titanium cobalt silicide Ti2Co3Si (P63/mmc), Hf on the Ti site, site fraction 1/12 | r2SCAN+rVV10 (remark: doubtful: it includes the strain energy of another functional's geometry) | ΔE_sub -0.05 eV
Sr2OTe (Cmcm), Sb on the Te site, site fraction 1/8 | SevenNet-0 (machine-learned potential) | ΔE_sub 1.75 eV
SnSb2Te4 (R-3m), V substituting for Sb, 1 in 8 | r2SCAN+rVV10 | ΔE_sub -0.80 eV
tungsten molybdenum chromium carbide WMo3CrC5 (Amm2), Cu on the Cr site, site fraction 1/5 | vdW-DF-C09 (remark: doubtful: it includes the strain energy of another functional's geometry) | ΔE_sub 3.72 eV
Pd-In compound Pd2In (Pnma), Ni on the Pd site (site 1 of 2), site fraction 1/16 | DFT (PBEsol) | ΔE_sub 0.84 eV
Si4CGe3 (P-4m2), Sn on the Ge site (site 1 of 2), site fraction 1/12 | r2SCAN+SOC (remark: doubtful: it includes the strain energy of another functional's geometry) | ΔE_sub 1.11 eV
Ti-Co-Ni-Al compound TiCoNi2Al4 (P4/mmm), Hf on the Ti site, site fraction 1/4 | r2SCAN+SOC | ΔE_sub 0.45 eV
K5PdO2I (P4/mmm), Ca substituting for K (14-fold site), 1 in 20 | r2SCAN+SOC | ΔE_sub -0.51 eV
Y-Nb-Ir compound Y2NbIr3 (P63/mmc), Hf on the Nb site, site fraction 1/6 | HSE06 hybrid DFT | ΔE_sub -0.55 eV
Mg-Zn-Ga compound Mg2Zn3Ga4 (Fmmm), Cu on the Ga site, site fraction 1/16 | BEEF-vdW (remark: doubtful: it includes the strain energy of another functional's geometry) | ΔE_sub -0.04 eV
NbMo3S7Se (Pm), Cr on the Mo site (next to 6 S), site fraction 1/6 | HSE06+D3(BJ) (remark: doubtful: it includes the strain energy of another functional's geometry) | ΔE_sub 1.05 eV
rocksalt silver(I) bromide (Fm-3m), Cl on the Br site, site fraction 1/16 | DFT (PBEsol) | ΔE_sub -0.07 eV